Simulation summary

Within DFT (r2SCAN), CdGeNa₂O₄ (I-4) is found to have a volume of 14.5 Å³ per atom.